First-principles data

polar o-Hf$_{0.5}$Zr$_{0.5}$O$_{2}$ with 3.12% of the cations replaced by Ca and 1.56% of the O sites left vacant as compensation, mechanically free, single SQS configuration Zr$_{16}$Hf$_{15}$CaO$_{63}$, uniform polarization flip, spacer layers turn polar and polar layers turn into spacers by HSE06 on r2SCAN+rVV10 geometries (remark: the band's highest image may be no saddle; another path to the same state is lower) -> theoretical E$_{gap}$ (at the transition state) 5.25 eV
gadolinium-doped wurtzite GaN (8.33% of cation sites), fully relaxed, one Ga$_{44}$Gd$_{4}$N$_{48}$ SQS, uniform switching through the layered hexagonal (P6_3/mmc) structure by HSE06 on r2SCAN+rVV10 geometries (remark: 4f levels left out) -> theoretical E$_{gap}$ (at the transition state) 2.52 eV
zinc blende Al0.67Sc0.33N with P on 8.33% of the anion sites, stress-free, one quasi-random Al32Sc16P4N44 cell by HSE06 on r2SCAN+rVV10 geometries (remark: this method missed its lab check) -> theoretical E$_{gap}$ (counting any defect levels) 2.48 eV
monoclinic Hf$_{0.75}$Zr$_{0.25}$O$_{2}$ (P21/c) with uncompensated O vacancies on 3.12% of O sites, unstressed, disorder represented by a single Hf$_{24}$Zr$_{8}$O$_{62}$ quasirandom cell by HSE06 (remark: not checked against measurements) -> theoretical E$_{gap}$ (counting any defect levels) 1.82 eV
gadolinium-doped wurtzite GaN (16.7% of cation sites), (0001) film, -3% epitaxial strain, one Ga$_{40}$Gd$_{8}$N$_{48}$ SQS supercell by r2SCAN (remark: the same calculation in HSE06 missed its lab check; 4f levels left out) -> theoretical E$_{gap}$ (counting any defect levels) 2.26 eV
monolayer GaSe-type AlS on a polar monolayer of CuInP2S6, √3×√3 on 1×1 cells, rotated by 30°, the polar layer strained to fit, the polar layer's dipole towards GaSe-type AlS, which lies on its side with the Cu by rev-vdW-DF2 (remark: not checked against measurements) -> theoretical E$_{gap}$ 1.60 eV
Sr-substituted Pbca ZrO$_{2}$ (antipolar orthorhombic), Sr/(all cations) = 3.12%, compensating O vacancy site fraction = 1.56%, on a (111) polar-phase template at +1% epitaxial strain, in its own energetically favored orientation, one Zr$_{31}$SrO$_{63}$ quasirandom configuration by PBEsol (remark: not checked against measurements) -> theoretical E$_{gap}$ (counting any defect levels) 3.68 eV
Ca3Hf2O7 (space group Cmc21) by HSE06 on r2SCAN+rVV10 geometries -> theoretical E$_{gap}$ 6.20 eV
Al/Nb co-doped tetragonal HfO$_{2}$ (P42/nmc) with 6.25% Al and 6.25% Nb on the cation sites, unstressed, disorder represented by a single Hf$_{28}$Al$_{2}$Nb$_{2}$O$_{64}$ quasirandom cell by HSE06 on r2SCAN+rVV10 geometries (remark: not checked against measurements; the tetragonal cell is distorted, and is tetragonal only on average) -> theoretical E$_{gap}$ (counting any defect levels) 4.74 eV
ZrO$_{2}$ (polar orthorhombic, No. 29) doped with Y and Nb on 6.25% and 6.25% of the cation sites respectively, zero stress, single Zr$_{28}$Y$_{2}$Nb$_{2}$O$_{64}$ SQS, homogeneous polarization switching via Pbcm, O ions crossing the cation planes by HSE06 on r2SCAN+rVV10 geometries -> theoretical E$_{gap}$ (at the transition state) 4.76 eV
tetragonal polymorph of ZrO$_{2}$ (P42/nmc) with cerium replacing 6.25% of the host cations, on a (111) polar-phase template at -3% epitaxial strain, in its own energetically favored orientation, one Zr$_{30}$Ce$_{2}$O$_{64}$ quasirandom configuration by HSE06 on r2SCAN+rVV10 geometries (remark: not checked against measurements; the tetragonal cell is distorted, and is tetragonal only on average) -> theoretical E$_{gap}$ (counting any defect levels) 4.16 eV
monoclinic P21/c Hf$_{0.5}$Zr$_{0.5}$O$_{2}$, on a (101) polar-phase template at +3% epitaxial strain, in its own energetically favored orientation, one Hf$_{16}$Zr$_{16}$O$_{64}$ quasirandom configuration by PBEsol (remark: not checked against measurements) -> theoretical E$_{gap}$ 4.11 eV
Y-substituted HfO$_{2}$ in the monoclinic P21/c structure (12.5% of cation sites, filled layer by layer in adjacent planes normal to the polar phase's c axis) with charge-balancing vacancies on 3.12% of the O sublattice, σ = 0, Hf$_{28}$Y$_{4}$O$_{62}$ supercell by LDA (remark: not checked against measurements) -> theoretical E$_{gap}$ (counting any defect levels) 3.78 eV
lutetium-doped wurtzite GaN (25% of cation sites), unstressed, disorder represented by a single Ga$_{36}$Lu$_{12}$N$_{48}$ quasirandom cell by HSE06 (remark: this method missed its lab check) -> theoretical E$_{gap}$ (counting any defect levels) 3.16 eV
Sc-doped wurtzite GaN with Sc on 33.3% of cation sites, confined to alternate (0001) planes, σ = 0, Ga$_{32}$Sc$_{16}$N$_{48}$ supercell by HSE06 on r2SCAN+rVV10 geometries (remark: this method missed its lab check) -> theoretical E$_{gap}$ (counting any defect levels) 3.54 eV
polar o-HfO$_{2}$ with 3.12% of the cations replaced by Sr and 1.56% of the O sites left vacant as compensation, on a (001) polar-phase template at +3% epitaxial strain, in its own energetically favored orientation, one Hf$_{31}$SrO$_{63}$ quasirandom configuration by HSE06 on r2SCAN+rVV10 geometries (remark: not checked against measurements) -> theoretical E$_{gap}$ (counting any defect levels) 5.34 eV